{"formula": "PtFe3", "sg": "P2/m, no. 10", "xc": "BEEF-vdW", "DOS near E_F (about ±0.2 eV) [states/eV per atom]": 0.731, "average band velocity magnitude at E_F [10⁵ m/s]": 3.641, "spin polarization near E_F [%]": -60.64, "maximum site-projected spin moment [Bohr magnetons]": 2.792, "expt.": "PtFe3 (ordered fcc, Pm-3m): ordered moment 2.7 μB (for Fe)"}